Within HSE06 ΔSCF on r2SCAN geometries, a Zn atom (neighbours O at 2.04, 2.12, 2.24 and 2.25 Å; H at 1.64 Å; nearest metal Ga at 2.92 Å; 1.64 Å from the defect) at interstitial H (charge -1; as H on metal; nearest metals Zn at 1.6 Å, Ga at 2.0 Å, Zn at 3.0 Å, Zn at 3.1 Å and In at 3.2 Å) in amorphous InGaZnO4 of low density (5.53 g/cm³) (remark: not checked against measurements; a learned potential made the glass; usually not the lowest form at this charge; without the cell's charged background, about 0.2 eV higher per unit of positive charge) is found to have a core-level Zn 2p binding-energy shift (relative to its element's mean in the defect-free film) of 0.05 eV.